Relaxed structures from a DFT study of an ordered monolayer of the sulfonic acid C10H5F17O3S (R-SO3H → RSO3* + ½ H2, R = 1H,1H,2H,2H-perfluorodecyl) on bare RuAl(110)

They can include metastable forms, forms that only their symmetry keeps from distorting, and reference structures, such as a clean host or a free molecule. Many lattices were held, and may come from another functional. Learned potentials proposed many of the starting structures, and made any amorphous part.

A slab (20 Al, 20 C, 34 F, 8 H, 6 O, 20 Ru and 2 S atoms), relaxed in rev-vdW-DF2 with the first 20 atoms held:
110
Lattice="2.9768 8.4196 0 -5.9535 4.2098 0 0 0 42" pbc="T T F"
Ru -2.977 2.105 1
Ru 0 2.105 1
Al -4.465 4.21 1
Al -1.488 4.21 1
Al 1.488 4.21 1
Ru -2.977 6.315 1
Ru 0 6.315 1
Al -1.488 8.42 1
Al 1.488 8.42 1
Ru -2.977 10.524 1
Ru 0 0 3.105
Al -1.488 2.105 3.105
Ru -2.977 4.21 3.105
Ru 0 4.21 3.105
Al -4.465 6.315 3.105
Al -1.488 6.315 3.105
Al 1.488 6.315 3.105
Ru -2.977 8.42 3.105
Ru 0 8.42 3.105
Al -1.488 10.524 3.105
Ru -0.027 2.108 5.229
Al -4.438 4.217 5.181
Al -1.514 4.212 5.234
Al 1.488 4.209 5.217
Ru -2.988 6.333 5.187
Ru 0.005 6.296 5.184
Al -1.47 8.418 5.237
Al 1.46 8.41 5.181
Ru -2.955 10.521 5.222
Ru -2.972 2.105 5.26
Ru -0.002 0.015 7.211
Al -1.494 6.319 7.243
Ru -0.02 4.263 7.33
Al 1.522 6.287 7.283
Al -4.503 6.357 7.295
Ru -2.971 8.372 7.34
Al -1.522 2.096 7.443
Ru -3.012 4.306 7.379
Ru 0.028 8.33 7.376
Al -1.462 10.544 7.384
O -1.499 10.5 9.338
O -1.445 2.166 9.451
O -0.161 4.264 9.578
O -2.851 8.464 9.623
O -2.653 4.299 9.706
O -0.355 8.333 9.665
S -1.567 9.127 9.944
S -1.403 3.566 9.991
H -1.731 11.646 11.473
H -3.308 10.832 11.607
H 0.628 4.381 11.733
C -1.585 9.48 11.697
C -1.251 3.31 11.781
H -0.95 2.258 11.868
H -0.533 9.475 12.019
C -2.269 10.826 11.975
F -1.809 5.976 12.129
H -2.255 3.432 12.21
H -2.104 8.635 12.171
C -0.202 4.208 12.437
F 0.274 6.525 12.657
C -0.711 5.581 12.869
F 1.958 8.509 13.239
H 0.218 3.695 13.316
F -4.886 4.992 13.504
C -2.28 11.067 13.469
C -2.823 12.468 13.906
F -0.991 10.971 13.971
F -3.027 10.089 14.093
F -2.893 7.181 14.319
C -1.095 5.626 14.383
F -2.021 4.634 14.599
F -0.833 7.983 14.562
C -1.682 6.975 14.924
F 0.035 5.321 15.09
F -1.708 1.738 15.31
C 2.869 8.394 15.447
F 0.419 2.298 15.618
F 1.883 7.51 15.777
C -0.552 1.393 15.95
F -4.91 3.846 16.098
C -1.893 7.029 16.484
F -3.682 8.618 16.453
F -1.598 9.384 16.631
F -2.758 6.026 16.82
C -2.458 8.397 17.016
F -0.696 6.812 17.097
C -0.786 1.463 17.507
F -2.621 2.986 17.524
F -0.572 3.845 17.561
F 1.31 8.903 17.864
C -1.36 2.83 18.024
F 0.41 1.237 18.122
C -2.623 8.478 18.577
F -2.598 10.878 18.567
F 1.383 5.652 18.664
F -3.411 7.441 18.988
C -3.276 9.811 19.085
F -1.393 8.363 19.159
C -1.431 2.94 19.586
F -3.383 4.351 19.719
F -1.414 5.337 19.717
F -2.144 1.884 20.077
F -0.168 2.904 20.1
C -2.101 4.246 20.128
C -3.284 9.991 20.641
F 1.951 6.89 20.932
F -2.032 10.152 21.117
F -3.856 8.93 21.25
F -2.08 4.203 21.477

A slab (20 Al, 20 C, 34 F, 8 H, 6 O, 20 Ru and 2 S atoms), relaxed in rev-vdW-DF2 with the first 20 atoms held:
110
Lattice="-8.9303 8.4196 0 -2.9768 -4.2098 0 0 0 42" pbc="T T F"
Ru -2.977 -2.105 1
Al -4.465 0 1
Al -1.488 0 1
Ru -8.93 2.105 1
Ru -5.954 2.105 1
Ru -2.977 2.105 1
Al -10.419 4.21 1
Al -7.442 4.21 1
Al -4.465 4.21 1
Ru -8.93 6.315 1
Al -4.465 -2.105 3.105
Al -1.488 -2.105 3.105
Ru -5.954 0 3.105
Ru -2.977 0 3.105
Ru 0 0 3.105
Al -7.442 2.105 3.105
Al -4.465 2.105 3.105
Ru -8.93 4.21 3.105
Ru -5.954 4.21 3.105
Al -7.442 6.315 3.105
Ru -3.009 -2.123 5.226
Al -4.442 0.007 5.179
Al -1.506 -0.016 5.223
Ru -8.902 2.114 5.223
Ru -5.97 2.102 5.229
Ru -2.96 2.106 5.232
Al -10.411 4.211 5.213
Al -7.435 4.223 5.225
Al -4.487 4.199 5.173
Ru -8.929 6.319 5.202
Ru -5.96 -0.004 7.212
Al -1.51 -2.133 7.274
Ru -2.997 -0.021 7.343
Al -4.467 2.094 7.311
Ru -5.933 4.216 7.331
Ru -8.905 4.261 7.342
Al -7.412 6.353 7.275
Ru -8.95 8.387 7.326
Al -4.484 -2.087 7.481
Al -7.442 2.086 7.453
O -7.378 2.153 9.443
O -4.609 -2.188 9.51
O -0.144 0.051 9.55
O -8.72 4.222 9.623
O -6.225 4.317 9.642
O -2.619 -0.227 9.676
S -1.448 0.619 9.984
S -7.446 3.552 9.971
H -6.076 1.672 11.574
C -7.482 3.33 11.736
C -1.309 0.751 11.764
H -3.763 -2.507 11.94
H -8.423 2.792 11.93
H -8.472 7.921 11.86
H -1.056 -1.386 12.165
H -2.334 0.825 12.16
C -6.261 2.545 12.221
H -5.365 3.182 12.217
H -7.543 4.332 12.185
C -0.531 -0.434 12.34
F -5.002 0.229 13.623
F -7.543 1.105 13.607
C -6.523 2.047 13.628
C -0.347 -0.248 13.834
F -10.028 3.174 14.023
F -8.68 5.879 14.037
F -2.804 -3.202 14.092
F -4.212 2.237 14.14
C -5.278 1.39 14.306
F -6.954 3.082 14.426
F -1.564 -0.329 14.478
C -8.32 7.127 14.484
C -5.436 1.083 15.838
F -4.114 -0.902 15.865
F -6.576 0.35 16.008
F -6.767 5.297 16.011
C -8.323 7.113 16.057
F -3.101 1.042 16.267
C -4.232 0.309 16.484
F -5.571 2.274 16.49
F -8.981 3.113 16.51
F -11.38 4.186 16.511
F -9.437 6.436 16.46
C -7.04 6.454 16.685
C -4.367 0.075 18.035
F -3.114 -1.961 18.058
C -7.182 6.118 18.214
F -5.529 -0.603 18.278
F -5.577 4.364 18.337
F -2.016 -0.065 18.436
F -8.149 5.167 18.354
F -4.425 1.293 18.645
C -3.182 -0.741 18.667
F -7.816 2.222 18.665
C -8.852 1.364 18.898
F -10.554 3.044 18.862
C -3.308 -0.986 20.21
F -10.693 5.582 20.245
F -4.387 -1.79 20.441
C -5.995 5.389 20.451
F -4.706 3.367 20.703
F -7.121 4.674 20.745
F -0.979 -0.862 20.81
F -6.599 1.066 20.837
C -2.059 -1.673 20.862
F -3.492 0.201 20.857
F -9.064 2.41 21.032
C -7.764 0.438 21.118
F -2.343 -1.93 22.158
F -4.972 4.657 22.457

A slab (20 Al, 20 C, 34 F, 8 H, 6 O, 20 Ru and 2 S atoms), relaxed in rev-vdW-DF2 with the first 20 atoms held:
110
Lattice="-8.9303 8.4196 0 -2.9768 -4.2098 0 0 0 42" pbc="T T F"
Ru -2.977 -2.105 1
Al -4.465 0 1
Al -1.488 0 1
Ru -8.93 2.105 1
Ru -5.954 2.105 1
Ru -2.977 2.105 1
Al -10.419 4.21 1
Al -7.442 4.21 1
Al -4.465 4.21 1
Ru -8.93 6.315 1
Al -4.465 -2.105 3.105
Al -1.488 -2.105 3.105
Ru -5.954 0 3.105
Ru -2.977 0 3.105
Ru 0 0 3.105
Al -7.442 2.105 3.105
Al -4.465 2.105 3.105
Ru -8.93 4.21 3.105
Ru -5.954 4.21 3.105
Al -7.442 6.315 3.105
Ru -3.012 -2.126 5.235
Al -4.452 0.001 5.191
Al -1.511 -0.021 5.214
Ru -8.918 2.115 5.201
Ru -5.945 2.107 5.204
Ru -2.963 2.102 5.247
Al -10.407 4.212 5.212
Al -7.42 4.217 5.242
Al -4.483 4.206 5.192
Ru -8.928 6.312 5.204
Ru -5.971 0.026 7.247
Ru -2.987 -0.028 7.344
Ru -0.026 -0.03 7.307
Al -7.436 2.105 7.273
Al -4.474 2.103 7.331
Al -10.429 6.269 7.275
Al -7.418 6.353 7.268
Ru -8.885 4.226 7.364
Ru -5.945 4.218 7.425
Al -4.499 -2.068 7.508
O -4.608 -2.207 9.501
O -0.14 0.039 9.495
O -8.739 4.173 9.515
O -2.61 -0.245 9.636
O -6.25 4.39 9.566
S -1.437 0.593 9.97
S -7.518 4.304 10.369
H -7.237 1.962 10.464
C -7.406 2.736 11.232
O -7.617 5.37 11.342
C -1.274 0.689 11.748
H -8.393 2.566 11.689
H -8.421 7.858 11.706
H -5.31 2.997 11.768
H -3.775 -2.544 11.928
H -2.295 0.709 12.159
H -9.876 6.99 12.227
C -0.421 -0.464 12.286
F -5.776 0.477 12.276
C -6.28 2.816 12.26
H -6.468 3.651 12.954
C -6.167 1.543 13.073
F -7.388 1.203 13.618
F -3.926 2.02 13.645
F -9.773 3.111 13.709
C -8.987 8.228 13.732
F -2.434 -3.156 13.835
F -8.5 5.93 14.066
C -5.131 1.7 14.232
C -8.01 7.176 14.338
F -4.312 -0.519 14.421
F -1.189 -0.16 14.52
F -5.538 2.757 14.996
C -4.901 0.465 15.169
F -6.11 0.02 15.615
F -6.517 5.264 15.798
C -7.798 7.281 15.887
F -2.846 1.349 15.995
F -8.399 2.968 16.066
F -10.623 4.382 16.233
C -4.006 0.778 16.428
C -9.524 2.275 16.409
F -3.102 -1.442 16.548
F -8.917 6.789 16.495
F -4.677 1.672 17.21
C -3.661 -0.47 17.322
F -4.834 -0.932 17.85
F -4.94 4.523 17.901
F -1.478 0.244 17.984
C -9.542 2.055 17.965
F -7.207 2.374 18.346
F -7.58 5.4 18.26
C -2.674 -0.157 18.507
C -8.212 1.475 18.559
F -9.79 3.258 18.562
F -1.883 -2.405 18.738
F -3.195 0.857 19.256
C -2.401 -1.371 19.461
F -3.576 -1.767 20.034
C -8.264 1.176 20.097
F -3.758 3.53 20.144
F -9.117 7.694 20.168
F -6.308 4.524 20.37
F -5.886 1.322 20.47
C -1.403 -1.083 20.633
C -6.963 0.535 20.686
F -8.482 2.347 20.764
F -1.87 -0.106 21.44
F -10.2 6.202 21.358
F -7.132 0.389 22.02

A slab (12 Al, 10 C, 17 F, 4 H, 3 O, 12 Ru and 1 S atoms), relaxed in rev-vdW-DF2 with the first 12 atoms held:
59
Lattice="-5.9535 4.2098 0 -2.9768 -4.2098 0 0 0 42" pbc="T T F"
Ru -2.977 -2.105 1
Al -7.442 0 1
Al -4.465 0 1
Al -1.488 0 1
Ru -5.954 2.105 1
Ru -2.977 2.105 1
Al -4.465 -2.105 3.105
Al -1.488 -2.105 3.105
Ru -5.954 0 3.105
Ru -2.977 0 3.105
Ru 0 0 3.105
Al -4.465 2.105 3.105
Ru -2.976 -2.097 5.2
Al -7.467 0.001 5.235
Al -4.473 -0.001 5.179
Al -1.463 0.007 5.198
Ru -5.941 2.096 5.223
Ru -2.994 2.112 5.231
Ru -2.975 -0.033 7.242
Al -4.468 -2.112 7.308
Al -1.475 -2.087 7.291
Ru -5.957 0.004 7.313
Ru -2.988 -4.177 7.403
Al -4.469 2.07 7.443
O -4.316 2.117 9.443
O -6.178 0.102 9.541
O -8.654 -0.056 9.744
S -7.347 -0.697 9.981
H -4.992 -1.182 11.254
C -7.096 -0.896 11.736
H -2.849 1.538 11.766
C -5.743 -1.59 11.95
H -4.967 2.737 12.133
H -7.118 0.122 12.154
F -2.952 -1.485 12.736
F -3.972 -3.367 13.337
C -5.239 -1.363 13.358
C -3.851 -2.03 13.622
F -5.104 -0.003 13.597
F -6.14 -1.85 14.277
F -6.929 2.268 14.475
F -7.918 0.35 15.012
C -3.287 -1.877 15.078
C -1.877 -2.531 15.319
F -3.192 -0.543 15.361
F -4.174 -2.457 15.935
F -4.985 1.753 16.223
F -5.976 -0.166 16.756
C -7.301 1.82 16.795
F -1.256 -1.06 17.091
C -5.896 1.166 17.051
F -2.247 -2.976 17.635
F -3.024 1.218 18.008
C -5.374 1.303 18.523
F -4.005 -0.676 18.55
C -3.973 0.655 18.784
F -5.27 2.626 18.843
F -6.257 0.706 19.374
F -3.648 0.859 20.08

A slab (12 Al, 10 C, 17 F, 4 H, 3 O, 12 Ru and 1 S atoms), relaxed in rev-vdW-DF2 with the first 12 atoms held:
59
Lattice="-5.9535 4.2098 0 -2.9768 -4.2098 0 0 0 42" pbc="T T F"
Ru -2.977 -2.105 1
Al -7.442 0 1
Al -4.465 0 1
Al -1.488 0 1
Ru -5.954 2.105 1
Ru -2.977 2.105 1
Al -4.465 -2.105 3.105
Al -1.488 -2.105 3.105
Ru -5.954 0 3.105
Ru -2.977 0 3.105
Ru 0 0 3.105
Al -4.465 2.105 3.105
Ru -5.935 -2.101 5.222
Ru -2.995 -2.101 5.233
Al -7.425 0.006 5.188
Al -4.472 0.008 5.237
Al -1.505 -0.001 5.187
Ru -5.956 2.109 5.199
Ru -5.952 4.185 7.243
Al -1.495 -2.1 7.312
Ru -2.973 0.015 7.339
Al -4.455 2.121 7.278
Ru -5.969 0.03 7.374
Al -4.459 -2.133 7.46
O -4.32 -2.052 9.504
O -5.75 -0.039 9.603
O -3.268 0.176 9.614
S -4.446 -0.644 9.976
H -5.097 1.368 11.617
C -4.471 -0.739 11.757
H -5.175 -1.552 11.988
H -3.465 -1.055 12.063
F -7.188 -0.042 12.442
C -4.89 0.605 12.385
F -6.951 2.636 12.946
H -4.099 0.992 13.043
C -6.144 0.421 13.218
C -6.611 1.734 13.925
F -2.952 -3.046 14.183
F -5.915 -0.541 14.188
F -5.54 2.231 14.617
F -2.712 -0.399 14.717
C -1.871 -2.619 14.909
C -2.283 -1.298 15.659
F -7.515 0.652 15.845
F -4.513 -2.023 16.101
F -1.193 -0.784 16.293
F -4.223 0.753 16.539
C -3.422 -1.495 16.73
C -3.853 -0.176 17.469
F -2.983 -2.373 17.677
F -6.143 -0.794 17.801
F -2.776 0.296 18.166
F -5.838 1.925 18.357
C -5.042 -0.349 18.476
C -5.463 0.961 19.227
F -4.7 -1.266 19.426
F -6.515 0.669 20.024
F -4.454 1.428 19.992

A slab (12 Al, 10 C, 17 F, 4 H, 3 O, 12 Ru and 1 S atoms), relaxed in rev-vdW-DF2 with the first 12 atoms held:
59
Lattice="-5.9535 4.2098 0 -2.9768 -4.2098 0 0 0 42" pbc="T T F"
Ru -2.977 -2.105 1
Al -7.442 0 1
Al -4.465 0 1
Al -1.488 0 1
Ru -5.954 2.105 1
Ru -2.977 2.105 1
Al -4.465 -2.105 3.105
Al -1.488 -2.105 3.105
Ru -5.954 0 3.105
Ru -2.977 0 3.105
Ru 0 0 3.105
Al -4.465 2.105 3.105
Ru -2.975 -2.096 5.201
Al -7.458 0.004 5.24
Al -4.479 -0.001 5.185
Al -1.462 0.008 5.196
Ru -5.939 2.101 5.222
Ru -2.993 2.108 5.229
Ru -2.975 -0.03 7.242
Al -4.469 -2.109 7.307
Ru -5.95 0.004 7.328
Al -7.424 2.123 7.289
Ru -2.986 -4.171 7.397
Al -4.469 2.074 7.431
O -4.349 2.114 9.423
O -6.174 0.072 9.601
O -8.664 -0.039 9.696
S -7.375 -0.706 9.979
H -2.845 1.651 11.431
C -7.266 -0.956 11.739
H -5.095 -1.002 11.909
H -5.175 2.659 12.012
C -5.952 -1.672 12.072
H -7.339 0.037 12.208
F -1.476 0.271 13.213
C -2.988 2.079 13.515
F -3.61 -1.935 13.669
F -4.019 1.174 13.706
C -4.63 -2.802 13.966
F -6.202 -1.064 14.356
F -6.39 3.142 15.3
F -8.135 0.782 15.376
C -1.565 1.036 15.488
F -2.697 0.356 15.835
C -0.317 0.166 15.876
F -4.478 -2.014 16.203
F -6.859 -0.859 17.095
C -0.133 -0.017 17.429
F -5.502 1.876 17.479
C -5.018 3.108 17.815
F -2.728 -3.029 17.957
F -1.33 -0.383 17.973
F -5.417 -2.067 19.079
C -4.637 3.076 19.333
F -4.081 0.727 19.45
F -7.053 0.057 19.691
C -3.611 1.961 19.729
F -5.771 2.878 20.067
F -3.387 2.048 21.059

A slab (28 Al, 20 C, 34 F, 8 H, 6 O, 28 Ru and 2 S atoms), relaxed in rev-vdW-DF2 with the first 28 atoms held:
126
Lattice="8.9303 8.4196 0 -5.9535 4.2098 0 0 0 42" pbc="T T F"
Ru -2.977 2.105 1
Ru 0 2.105 1
Al -4.465 4.21 1
Al -1.488 4.21 1
Al 1.488 4.21 1
Al 4.465 4.21 1
Ru -2.977 6.315 1
Ru 0 6.315 1
Ru 2.977 6.315 1
Ru 5.954 6.315 1
Al 1.488 8.42 1
Al 4.465 8.42 1
Al 7.442 8.42 1
Ru 2.977 10.524 1
Ru 0 0 3.105
Al -1.488 2.105 3.105
Al 1.488 2.105 3.105
Ru -2.977 4.21 3.105
Ru 0 4.21 3.105
Ru 2.977 4.21 3.105
Al -1.488 6.315 3.105
Al 1.488 6.315 3.105
Al 4.465 6.315 3.105
Ru 0 8.42 3.105
Ru 2.977 8.42 3.105
Ru 5.954 8.42 3.105
Al 1.488 10.524 3.105
Al 4.465 10.524 3.105
Ru 0.001 2.095 5.199
Al -4.444 4.207 5.198
Al -1.478 4.199 5.247
Al 1.47 4.202 5.205
Ru -2.963 6.309 5.216
Ru -0.011 6.307 5.216
Ru 2.975 6.318 5.192
Ru 5.953 6.316 5.196
Al -1.487 8.418 5.178
Al 1.5 8.417 5.195
Al 7.418 8.412 5.208
Ru 2.992 10.52 5.226
Ru 5.941 10.524 5.221
Al 4.471 8.417 5.266
Ru 0.01 0.052 7.251
Al -1.52 2.087 7.292
Al 1.514 2.12 7.303
Ru 2.988 4.251 7.259
Al 1.454 6.297 7.291
Al 4.46 6.321 7.292
Ru 0 8.48 7.262
Al 1.517 10.543 7.297
Ru 0.014 4.15 7.391
Ru -2.971 4.221 7.354
Al -1.46 6.358 7.369
Ru 2.929 8.362 7.369
Ru 5.963 8.379 7.416
Al 4.457 10.544 7.403
O -1.38 6.418 9.346
O 4.34 10.535 9.381
O -2.744 4.381 9.647
O 3.125 8.405 9.632
O -0.253 4.254 9.708
O 5.622 8.457 9.724
S -1.467 5.049 9.976
S 4.35 9.16 9.984
H -2.775 7.096 11.138
H 2.616 10.834 11.129
C -1.491 5.425 11.721
C 4.244 9.49 11.73
H -0.476 5.793 11.935
C -2.57 6.477 12.028
H 5.17 10.033 11.969
C 2.978 10.316 12.032
H 4.255 8.518 12.243
H -1.65 4.477 12.254
H -3.512 6.002 12.336
F 7.672 8.768 12.314
F 2.937 5.279 12.407
H 2.166 9.677 12.406
F -4.621 3.778 12.6
F -0.898 7.995 12.78
C -2.104 7.411 13.123
C 3.296 11.375 13.065
F 1.574 3.853 13.427
C 2.848 4.361 13.423
C 8.035 8.074 13.438
F -1.972 2.455 13.789
F 6.992 7.258 13.796
F 3.143 7.409 14.227
F 3.762 10.783 14.222
F 0.477 1.403 14.302
F 1.155 6.41 14.283
F -1.891 6.715 14.3
C -0.632 0.666 14.61
C 3.084 5.09 14.79
C -1.804 1.673 14.902
C 2.376 6.486 14.89
F 4.421 5.282 14.97
F 5.982 9.384 15.123
F -3.132 4.237 15.334
F 1.126 8.893 15.357
F 8.543 8.364 15.741
F 2.612 4.288 15.79
F -0.436 3.36 15.895
C -1.556 2.613 16.139
C 2.165 6.977 16.363
C -2.73 3.602 16.473
C 1.84 8.517 16.46
F 3.019 9.202 16.472
F -1.553 5.636 16.892
F 1.137 6.264 16.903
F 6.348 6.865 16.929
F -3.778 2.882 16.968
F 3.299 6.729 17.081
F -1.351 1.834 17.239
F 1.617 1.762 17.182
C -2.33 4.708 17.516
F -0.254 8.427 17.6
C 1.017 8.903 17.732
C 0.904 10.438 18.009
C -3.538 5.47 18.151
F 2.103 10.975 18.314
F -1.614 4.149 18.536
F 1.607 8.326 18.822
F -4.265 4.664 18.95
F -3.057 6.494 18.891
F 6.021 6.413 19.055

A slab (28 Al, 20 C, 34 F, 8 H, 6 O, 28 Ru and 2 S atoms), relaxed in rev-vdW-DF2 with the first 28 atoms held:
126
Lattice="-8.9303 4.2098 0 -2.9768 -8.4196 0 0 0 42" pbc="T T F"
Ru -5.954 -6.315 1
Ru -2.977 -6.315 1
Al -10.419 -4.21 1
Al -7.442 -4.21 1
Al -4.465 -4.21 1
Al -1.488 -4.21 1
Ru -8.93 -2.105 1
Ru -5.954 -2.105 1
Ru -2.977 -2.105 1
Al -7.442 0 1
Al -4.465 0 1
Al -1.488 0 1
Ru -8.93 2.105 1
Ru -5.954 2.105 1
Al -4.465 -6.315 3.105
Ru -8.93 -4.21 3.105
Ru -5.954 -4.21 3.105
Ru -2.977 -4.21 3.105
Al -10.419 -2.105 3.105
Al -7.442 -2.105 3.105
Al -4.465 -2.105 3.105
Al -1.488 -2.105 3.105
Ru -8.93 0 3.105
Ru -5.954 0 3.105
Ru -2.977 0 3.105
Ru 0 0 3.105
Al -7.442 2.105 3.105
Al -4.465 2.105 3.105
Ru -5.966 -6.314 5.226
Ru -2.979 -6.315 5.195
Al -10.414 -4.222 5.18
Al -7.458 -4.205 5.189
Al -4.444 -4.211 5.198
Ru -8.937 -2.084 5.197
Ru -5.956 -2.103 5.204
Ru -2.96 -2.104 5.233
Al -7.438 -0.007 5.226
Al -4.469 -0.014 5.215
Al -1.493 -0.007 5.198
Ru -8.941 2.082 5.228
Ru -5.943 2.084 5.21
Al -1.514 -4.211 5.254
Al -4.45 -6.308 7.301
Ru -11.883 -4.182 7.268
Ru -8.955 -4.212 7.298
Ru -5.958 -4.178 7.262
Al -10.423 -2.106 7.303
Al -7.462 -2.119 7.326
Al -4.453 -2.119 7.303
Ru -5.952 -0.047 7.347
Ru -3.003 0.003 7.302
Al -7.433 2.093 7.29
Al -7.449 -6.258 7.375
Ru -3.009 -4.238 7.421
Al -1.486 -2.058 7.422
Ru -8.939 -0.028 7.353
O -3.784 1.419 9.118
O -1.41 -2.054 9.414
O -9.126 0.017 9.592
O -5.903 0.225 9.566
O -2.69 -4.135 9.685
H -8.929 -5.484 10.025
S -1.413 -3.443 9.99
S -4.763 0.918 10.206
H -6.601 -4.744 10.499
C -5.396 2.461 10.856
O -4.084 0.183 11.243
C -7.217 -5.086 11.348
F -8.496 -3.062 11.264
H -2.561 -1.442 11.591
F -8.928 3.566 11.603
F -5.68 -2.737 11.749
H -6.099 2.188 11.658
C -1.302 -3.254 11.768
H -6.573 -5.652 12.04
H -9.163 0.845 11.995
C -7.744 -3.878 12.091
H -1.824 -4.134 12.168
C -1.888 -1.939 12.307
F -4.536 -7.149 12.401
F -7.163 -0.71 12.352
C -6.612 -3.007 12.714
C -0.775 -0.98 12.69
F -8.565 -4.293 13.119
H -2.475 -2.146 13.213
C -7.081 -1.647 13.347
C -1.253 0.354 13.372
F -8.853 2.596 13.588
F -6.008 -3.761 13.69
F -10.899 -3.202 13.688
F -3.214 -5.103 13.764
F -5.854 1.164 13.823
F -8.322 -1.799 13.893
F -4.828 -1.271 14.036
F -2.383 0.099 14.101
C -3.171 -7.427 14.329
C -6.115 -1.118 14.466
C -3.485 -5.967 14.796
C -6.352 0.386 14.833
F -7.696 0.593 14.935
F -4.805 -5.866 15.111
F -1.61 -3.517 15.316
F -3.084 -8.195 15.457
F -7.442 -5.641 15.515
F -6.305 -1.864 15.596
F -6.654 3.003 15.82
F -3.728 -3.41 15.969
F -10.313 -1.844 15.95
C -2.641 -5.538 16.055
C -2.518 -3.986 16.229
C -5.683 0.841 16.178
F -4.447 0.272 16.275
C -5.522 2.397 16.285
F -2.273 -1.231 17.128
F -3.24 -6.05 17.169
F -6.451 0.402 17.219
F -9.169 2.136 17.165
C -8.24 -5.487 17.73
F -7.904 -4.18 17.653
C -2.059 -3.557 17.667
C -1.456 -2.117 17.745
F -10.036 -0.214 18.12
F -7.223 -6.166 18.311
F -3.137 -3.607 18.498
F -6.366 2.818 18.498
F -1.328 -1.764 19.042

A slab (28 Al, 20 C, 34 F, 8 H, 6 O, 28 Ru and 2 S atoms), relaxed in rev-vdW-DF2 with the first 28 atoms held:
126
Lattice="8.9303 8.4196 0 -5.9535 4.2098 0 0 0 42" pbc="T T F"
Ru -2.977 2.105 1
Ru 0 2.105 1
Al -4.465 4.21 1
Al -1.488 4.21 1
Al 1.488 4.21 1
Al 4.465 4.21 1
Ru -2.977 6.315 1
Ru 0 6.315 1
Ru 2.977 6.315 1
Ru 5.954 6.315 1
Al 1.488 8.42 1
Al 4.465 8.42 1
Al 7.442 8.42 1
Ru 2.977 10.524 1
Ru 0 0 3.105
Al -1.488 2.105 3.105
Al 1.488 2.105 3.105
Ru -2.977 4.21 3.105
Ru 0 4.21 3.105
Ru 2.977 4.21 3.105
Al -1.488 6.315 3.105
Al 1.488 6.315 3.105
Al 4.465 6.315 3.105
Ru 0 8.42 3.105
Ru 2.977 8.42 3.105
Ru 5.954 8.42 3.105
Al 1.488 10.524 3.105
Al 4.465 10.524 3.105
Ru -2.979 2.109 5.205
Ru 0.009 2.097 5.197
Al -4.441 4.209 5.215
Al 1.474 4.201 5.192
Ru -2.954 6.307 5.221
Ru -0.007 6.298 5.217
Ru 2.996 6.312 5.23
Ru 5.93 6.32 5.23
Al -1.479 8.413 5.165
Al 1.486 8.417 5.172
Al 4.475 8.431 5.23
Al 7.416 8.425 5.213
Ru 2.968 10.537 5.192
Al -1.481 4.195 5.271
Ru 3.001 4.206 7.226
Ru -0.009 8.456 7.249
Ru 0.004 0.003 7.274
Al -1.469 2.085 7.291
Al 1.521 2.063 7.306
Al 1.477 6.314 7.292
Ru 2.905 8.472 7.274
Al 4.437 10.532 7.301
Al 1.469 10.579 7.306
Ru -2.973 4.147 7.412
Ru 0.062 4.145 7.392
Al -1.463 6.303 7.378
Ru 5.936 8.476 7.404
Al 4.431 6.361 7.479
O -1.383 6.38 9.341
O 4.351 6.273 9.405
O 5.888 8.191 9.561
H 3.106 8.776 9.631
O -0.196 4.243 9.674
O -2.692 4.323 9.681
S -1.417 5.016 9.985
S 4.892 7.367 10.309
C 3.498 8.444 10.622
F 2.227 11.04 10.694
H 4.685 10.247 10.939
H 2.734 7.828 11.121
H -2.802 6.968 11.185
C 3.954 9.624 11.48
O 5.357 6.868 11.571
C -1.383 5.387 11.727
C 2.754 10.479 11.841
H -0.357 5.742 11.907
C -2.444 6.442 12.086
F -4.871 3.997 12.23
F 7.35 8.948 12.155
H -1.526 4.433 12.255
F 2.988 5.253 12.269
F -0.74 8.065 12.442
H 4.425 9.257 12.406
F 1.78 9.699 12.42
H -3.311 5.979 12.573
C 3.098 11.637 12.829
C -1.854 7.491 13.008
C 7.857 8.343 13.271
C 3.092 4.425 13.354
F -2.386 2.589 13.566
F 1.859 3.863 13.567
F 0.264 1.844 13.717
F 6.905 7.563 13.851
F 3.342 7.554 14
F 3.642 11.074 13.954
F 1.42 6.458 14.218
F -1.444 6.909 14.196
C -0.697 1.059 14.291
C 3.453 5.256 14.629
F 4.785 5.525 14.635
C -1.903 1.985 14.701
C 2.674 6.616 14.736
F -3.129 4.737 14.961
F -0.548 3.892 15.184
F 1.329 8.965 15.236
F 6.046 9.631 15.24
F -0.191 0.499 15.427
C -1.541 3.124 15.725
F 3.148 4.492 15.724
C -2.737 4.071 16.09
C 2.533 7.137 16.208
F 3.288 9.397 16.181
C 2.144 8.659 16.285
F -3.783 3.332 16.553
F 1.573 6.396 16.835
F 6.772 7.023 16.778
F -1.087 2.555 16.879
F -1.312 5.857 16.879
F 3.722 6.961 16.854
C -2.419 5.149 17.185
F -3.472 5.996 17.259
F 0.129 8.577 17.554
C 1.405 9.056 17.604
C 1.318 10.596 17.862
F 2.532 11.111 18.151
F -2.248 4.565 18.39
F 2.056 8.495 18.667
F 6.45 6.608 18.912
